HfNi2Al5 [#139] (under biaxial strain of -3% in the (001) plane) was studied in DFT-HSE06, where its calculated E_gap equals 0.00 eV. Y2GaAlN4 [#12] (uniaxial strain ε = -0.5% along [010]) was studied in MS2, where its calculated E_gap equals 1.34 eV.